First-principles data

| Crystal | Symmetry | Case | Theory | Remark | Result | experiment |
|---|---|---|---|---|---|---|
| Pt₄NiPd₃Si₄ | I4̄2m, #121 | - | DFT (PBEsol) | - | volume 14 Å³ per atom | - |
| Zr₂TiS₃Se₃ | P3m1, #156 | - | r²SCAN+rVV10 | - | elastic constant C13 9.41 GPa; elastic constant C33 37.85 GPa; elastic constant C44 11.21 GPa; Poisson's ratio (Hill average) 0.221 | - |
| GaAlAsSb | Pmm2, #25 | under 4.5 GPa | DFT (r2SCAN) | - | mean lattice thermal conductivity at 300 K 39.01 W/(m K); mean lattice thermal conductivity at 300 K with a single isotope of each element 39.75 W/(m K) | - |
| LaNaOSe | P4/nmm, #129 | - | r²SCAN+D3(BJ) | doubtful | hole mass (harmonic mean over directions) 0.706 m_e | - |
| Ga4PAsSb2 | Pmm2 | - | DFT (r2SCAN) | without LO-TO splitting | top optical phonon 331 cm⁻¹ | - |
| HfO₂ | Pca2₁, #29 | (100) in-plane biaxial strain of -2% | DFT (r2SCAN) | - | lowest optical phonon at the zone centre (negative if imaginary) 132.2 cm⁻¹; mean lattice thermal conductivity at 300 K 14.06 W/(m K); mean lattice thermal conductivity at 300 K with a single isotope of each element 14.11 W/(m K) | unstrained HfO2 (phase not stated): thermal conductivity 1.1 W/(m K) (298 K) |
| HfPtPdCu | I-4m2 | - | DFT (PBEsol) | - | volume 15 Å³ per atom | - |
| LaBiV₂O₈ | I4̄m2, #119 | - | DFT (PBEsol) | - | bulk modulus 118 GPa | - |
| TiAlTa₂C₄ | P2/m, #10 | - | hybrid DFT (HSE06) | - | volume 10 Å³ per atom | - |
| Au₂MgSiSe₂Te₂ | C2, #5 | - | PET-OMAD-S+D3(BJ) (machine-learned potential) | - | shear modulus (Hill average) 14.84 GPa; Young's modulus (Hill average) 39.52 GPa; Poisson's ratio (Hill average) 0.331; longitudinal speed of sound in a polycrystal 2.806 km/s; transverse speed of sound in a polycrystal 1.409 km/s; elastic Debye temperature 163.4 K | - |
| chalcopyrite CuGaTe₂ | - | - | GLLB-SC | - | computed band gap 0.9 eV | band gap 1.23 eV (chalcopyrite) |
| BaSrLa4Zn2O10 | I422 | - | r²SCAN+D3(BJ)-ATM | - | mean electron mass 0.89 electron masses | - |
| Cu3N | Pm-3m | +2.4% biaxial strain in the (110) plane | DFT (r2SCAN) | - | energy relative to the unstrained cell 7.995 meV/atom; mean in-plane stress, positive in tension 3.848 GPa | - |
| Nb₂VAu | Ama2, #40 | same cell size and shape as Nb₂VRh | hybrid DFT (HSE06) | - | computed band gap 0.0 eV | - |
| Nb₂W₃Mo₄ | P3̄m1, #164 | - | r²SCAN+SOC | - | volume 16 Å³ per atom | - |
| TaRhP | P-62m | - | DFT (PBEsol) | doubtful | resistivity from phonons at 300 K (in the basal plane) 98.59 μΩ cm; resistivity from phonons at 300 K (along c) 64.35 μΩ cm; electron-phonon coupling constant λ 0.383; electrons' mean free path at 300 K 5.090 nm | - |